1. PtRh2Mo3 (space group P4/mmm): HSE06 K0 308 GPa
2. A15 PtV3 (space group Pm-3n), uniaxially strained by +0.75% along [110]: r2SCAN+SOC density of states within about 0.2 eV of the Fermi energy 1.313 states/eV per atom, E_strained − E_unstrained 0.633 meV per atom, σ (uniaxial, tension positive) 1.984 GPa
3. Ag4Sc3Y (space group P4/mmm): PBEsol ΔEf -0.30 eV/atom
4. SnGeSeTe (space group R3m): PET-OMAD-S (machine-learned potential) Voigt–Reuss–Hill shear modulus 23.96 GPa, aggregate Young's modulus Y (VRH) 59.77 GPa, elastic stiffness c11 78.46 GPa, elastic stiffness c12 22.10 GPa, elastic stiffness c13 26.59 GPa, elastic stiffness c33 52.00 GPa
5. Sn3Si4C3 (space group R3m), +2% isotropic strain within the (0001) plane: HISS (remark: doubtful) density of states within about 0.2 eV of the Fermi energy 0.051 states/eV per atom, E_strained − E_unstrained 9.523 meV per atom
6. InYO3 (space group Pnma), [001], [010] shear strain component = +0.75%: SG4 mean electronic dielectric constant ε∞ 4.626, directionally averaged long-wavelength refractive index 2.151
7. beta-Co2As2O7 (space group C2/m): PBEsol (remark: doubtful: it relaxed to a cell whose proportions differ from the given one's by over 8%) highest spin moment of any atom 2.528 μB, Voigt–Reuss–Hill shear modulus 36.86 GPa, aggregate Young's modulus Y (VRH) 101.7 GPa, ν (Hill average) 0.379, isotropic aggregate VP 6.198 km s⁻¹, transverse sound velocity vt of the polycrystalline aggregate 2.736 km s⁻¹
8. CsPN2 (space group Fd-3m): PBEsol volume 13.7 A^3/atom